GW (G0W0@PBE) predicts that HfPtS4 (space group P2/m) (remark: doubtful: the step to a band edge, which was taken from another method's bands, may not hold here) has a calculated band-gap energy of 1.3 eV.
DFT-PBEsol gives ZrTi3O8 (space group C222) (-3% uniaxial strain along [001]) a ΔE vs. the undeformed cell of 5.120 meV/atom and a uniaxial normal stress (compression negative) of -4.335 GPa.
DFT-PBE gives ordered W0.75Mo0.25O3 (space group P4mm) (-0.8% equibiaxial strain in (001)) a unit-cell parameter a of 5.306 angstrom, a lattice parameter c of 8.128 angstrom, a ρ_calc of 6.092 g/cm3, a mean NN distance of 1.823 angstrom, a minimum distance from W to its nearest neighbors of 1.747 angstrom and a longest W–X distance (X = first-shell neighbor) of 1.906 angstrom.
DFT-PBEsol gives PtNi3SiGe3 (space group Pm) a unit-cell parameter a of 5.372 angstrom, a length of lattice vector b of 3.479 angstrom, a lattice parameter c of 5.820 angstrom, a ρ_calc of 9.421 g/cm3, a mean NN distance of 2.345 angstrom and a lattice parameter β (conventional cell) of 90.31 °.
r²SCAN+rVV10 predicts that Cd2ZnS3 (space group Imm2) has a V/N of 23 Å³/atom.
revTPSS gives a two-dimensional (2D) nanosheet of HfSSe an electron affinity of 5.1 eV.
PBE+D3(BJ) predicts that 1T-PtSe2 (+1.6% equibiaxial strain in (0001)) has a lowest zone-center optical phonon frequency (negative if imaginary) of 154.8 cm^-1.
optB88-vdW gives ordered Sn0.25Si0.75O2 (space group C2) a V/N of 14 Å³/atom.